## Sn2Cu4Rb (No. 166)
r2SCAN meta-GGA results
calculated density: 6.33 g/cm³
cohesive energy (E_coh): 3.31 eV atom⁻¹
N(EF): 0.254 per eV per atom